Computed values

Crystal	Case	Functional	Remark	Result
Ge(100)-(2×1):Cl with one Cl per dimer Ge atom	recoil ejection of Ge from the surface, kick along the outward normal to Ge, 4 Ge-Ge bonds to the surface, 3.28 Å below the highest atom, 1.28 nm² cell at 0 K	r2SCAN meta-GGA	this method missed its lab check on differences between elements' cohesive energies	frozen-atom removal energy (to take neutral Ge far away with every atom frozen) 7.23 eV
reconstructed amorphous Al$_2$O$_3$ with F	recoil ejection of AlF from the surface, kick along the outward surface normal applied to AlF as a unit, bridging ligands included, 4 Al-O, 1 Al-F and 1 F-Al surface bonds, Al 2.99 Å beneath the topmost atom, 1.11 nm² supercell, T = 0 K	HSE06 on r2SCAN geometries	not checked against measurements; a learned potential made the glass	frozen-atom removal energy (to take neutral AlF far away with every atom frozen) 13.35 eV
initially adsorbate-free Mo(100) slab with F added at an areal density of 5.1 nm⁻²	recoil ejection of F from the surface, F knocked outward at 0° to the surface normal, no atom higher, 2 F-Mo bonds to the substrate, 0.79 nm² supercell at 0 K	r2SCAN+rVV10 on r2SCAN geometries	the same calculation in r2SCAN missed its lab check on differences between elements' cohesive energies; r2SCAN probably overstates the slab's magnetism	frozen-atom removal energy (to take neutral F far away with every atom frozen) 5.77 eV
initially bare monoclinic HfO2(-111), then modified (O replaced by 2 Cl: 3.1 per nm²)	recoil ejection of HfCl from the surface, kick along the outward normal to the group HfCl as a whole with ligands that it shared with its neighbours, which has 4 Hf-O, 1 Hf-Cl and 1 Cl-Hf bonds to the surface and whose Hf lies 2.33 Å below the highest atom, 1.31 nm² cell at 0 K	r2SCAN+rVV10 on r2SCAN geometries	not checked against measurements	frozen-atom removal energy (to take neutral HfCl far away with every atom frozen) 20.30 eV
H-terminated Si(110) (one H per surface Si) after addition of 0.8 HF per nm²	recoil ejection of H from the surface, hydrogen at a depth of 1.14 Å from the slab's highest atom, attached through 1 H–Si bond, recoiling perpendicularly outward, 0 K, 1.25 nm² cell	HSE06 on r2SCAN geometries	the same calculation in r2SCAN missed its lab check on differences between elements' cohesive energies	frozen-atom removal energy (to take neutral H far away with every atom frozen) 3.67 eV
TiN(100) with each replaced N exchanged for 2 O, 11.2 per nm², starting from the bare surface	recoil ejection of O from the surface, PKA: O with 2 O–Ti bonds to the surface, depth from topmost atom: 0.08 Å, direction: outward normal, cell: 0.71 nm², temperature: 0 K	PBEsol on r2SCAN geometries	not checked against measurements	frozen-atom removal energy (to take neutral O far away with every atom frozen) 9.61 eV
initially adsorbate-free Al(110) slab with Br added at an areal density of 6.7 nm⁻²	recoil ejection of AlBr from the surface, outward kick normal to the surface on all of AlBr including shared ligands, 7 Al-Al, 1 Al-Br, 1 Br-Al bonds to the surface, Al 2.24 Å below the highest atom, A = 0.90 nm², T = 0 K	PBEsol on r2SCAN geometries	the same calculation in r2SCAN missed its lab check on differences between elements' cohesive energies	frozen-atom removal energy (to take neutral AlBr far away with every atom frozen) 3.07 eV
initially adsorbate-free Cu(110) slab with Cl added at an areal density of 8.4 nm⁻²	recoil ejection of Cl from the surface, PKA: Cl with 3 Cl–Cu bonds to the surface, depth from topmost atom: 0.41 Å, direction: outward normal, cell: 0.72 nm², temperature: 0 K	r2SCAN meta-GGA	this method missed its lab check on differences between elements' cohesive energies	frozen-atom removal energy (to take neutral Cl far away with every atom frozen) 3.17 eV